DFT results

1. RbYIn$_{2}$Cl$_{6}$ (#146): DD-r²SCANH theoretical energy gap 5.84 eV
2. Si$_{9}$C$_{7}$ (#156), pressure: 2 GPa: r²SCAN+rVV10 theoretical energy gap 0.00 eV